DFT-r2SCAN predicts that S at the Σ11 (113)[1-10] symmetric tilt grain boundary in fcc Au (substituting for Au 1.2 Å from the boundary plane, one solute atom per 0.71 nm²) (remark: this method missed its lab check) has a segregation energy relative to a substitutional site in bulk Au (negative = favorable segregation) of -0.30 eV.